NiSi2 [Fm-3m, no. 225], (001) in-plane biaxial strain of +3% by SCAN -> electronic density of states near the Fermi level (within about 0.2 eV) 0.283 states/eV per atom, average vF 6.859 10⁵ m/s
CoNiGeSi [Pmc21, no. 26] by DFT-LDA -> electronic density of states near the Fermi level (within about 0.2 eV) 0.350 states/eV per atom
LuNi2B2C [I4/mmm, no. 139], at 2 GPa by r²SCAN -> electronic density of states near the Fermi level (within about 0.2 eV) 0.469 states/eV per atom
MnRhNiPb [F-43m, no. 216] by r²SCAN -> electronic density of states near the Fermi level (within about 0.2 eV) 0.760 states/eV per atom, average vF 3.939 10⁵ m/s, degree of spin polarisation around EF -45.71 %, highest spin magnetic moment among all atomic sites 4.032 μB
cubic perovskite BaMoO3 [Pm-3m] by GGA-PBEsol -> electronic density of states near the Fermi level (within about 0.2 eV) 0.392 states/eV per atom
PtIr2NiSi4 [Pm, no. 6] by GGA-PBEsol -> electronic density of states near the Fermi level (within about 0.2 eV) 0.174 states/eV per atom
LiSn2C4 [Amm2, no. 38] by PBE+D2 -> electronic density of states near the Fermi level (within about 0.2 eV) 0.254 states/eV per atom
TiTaCo6 [P4/mmm] by GGA-PBE -> electronic density of states near the Fermi level (within about 0.2 eV) 1.119 states/eV per atom, degree of spin polarisation around EF -60.42 %, highest spin magnetic moment among all atomic sites 1.099 μB
GeSi6C [Pm, no. 6], +2.4% axial strain along [010] at fixed cross-section by GGA-PBEsol -> electronic density of states near the Fermi level (within about 0.2 eV) 0.088 states/eV per atom, E_strain 5.227 meV/atom, axial stress under uniaxial loading (tensile positive) 4.104 GPa
AgCuCd [Imma, no. 74] by PW91 -> electronic density of states near the Fermi level (within about 0.2 eV) 0.344 states/eV per atom
Ta6O [C2/m], -3% biaxial strain in the (001) plane, other dimensions held by GGA-PBEsol -> electronic density of states near the Fermi level (within about 0.2 eV) 0.514 states/eV per atom, E_strain 51.35 meV/atom, average in-plane stress (tensile positive) -18.12 GPa
WTiC2 [P-6m2] by r²SCAN -> electronic density of states near the Fermi level (within about 0.2 eV) 0.352 states/eV per atom, average vF 6.437 10⁵ m/s